C₆H₆N₄S₄ [C2/c]; r²SCAN+rVV10 shifted to the HSE06 gap; photon energy hν at the 1 per micron onset of direct absorption 4.42 eV; computed blueshift of the absorption onset from the bandgap 0.04 eV; photon energy hν at the 10 per micron onset of direct absorption 4.54 eV; α at 589 nm (direct transitions only) 0.00 per μm; ideal solar cell efficiency η (thickness L = 0.5 μm, direct absorption) 0.0 %
C₃₀H₃₇NO₆ [P1]; r²SCAN+rVV10 shifted to the HSE06 gap; photon energy hν at the 1 per micron onset of direct absorption 3.93 eV; computed blueshift of the absorption onset from the bandgap 0.01 eV; photon energy hν at the 10 per micron onset of direct absorption 3.94 eV; α at 589 nm (direct transitions only) 0.00 per μm; ideal solar cell efficiency η (thickness L = 0.5 μm, direct absorption) 0.1 %